[HSE06 + spin-orbit coupling] interface of InxGa1−xP (x = 0.125) with In0.25Ga0.75As0.3125P0.6875, (001) orientation, at the in-plane lattice constant of AlAs0.375P0.625: conduction band offset (second layer relative to the first layer) = -0.007 eV, valence band offset (first layer relative to the second layer) = -0.227 eV, calculated energy gap of the first layer = 2.073 eV, calculated energy gap of the second layer = 1.839 eV
[a dielectric-dependent hybrid + spin-orbit coupling] interface of CaSnO3 with CaHfxGe1−xO3 (x = 0.75), (001) orientation, at the in-plane lattice constant of CaHf0.75Ge0.25O3 (remark: this method failed a lab check: barrier for electrons): conduction band offset (second layer relative to the first layer) = 1.828 eV
[HSE06 + spin-orbit coupling] interface of AlAs with InxAl1−xP (x = 0.3125), (001) orientation, at the in-plane lattice constant of GaAs: conduction band offset (second layer relative to the first layer) = -0.135 eV, valence band offset (first layer relative to the second layer) = 0.250 eV, calculated energy gap of the first layer = 1.971 eV, calculated energy gap of the second layer = 2.087 eV
[HSE06 + spin-orbit coupling] interface of Al0.75Ga0.25As0.75Sb0.25 with Ge, (110) orientation, at the in-plane lattice constant of Ge (remark: this method failed a lab check: barrier for electrons): conduction band offset (second layer relative to the first layer) = 0.069 eV